Calculated properties

At the level of a mean-field microkinetic model on rev-vdW-DF2 (worse than guessing on published processes), an ALD cycle of NiCp2 then NH3 depositing Ni thermally on Ni(111) (doses: 10 Pa for 2 s then 100 Pa for 10 s, with 5 s purges) (remark: this model missed its lab check; the model has no sink for the precursor's carbon, so any that stays limits growth; saturation is unsure, as dense layers rebuild the surface; rests on which adsorbates are assumed to crowd each other; the precursor may go on decomposing, so the real window may end far lower; the film may be impure) shows a lowest temperature of the ALD window (scanned from 50 to 400 °C) of 375 °C.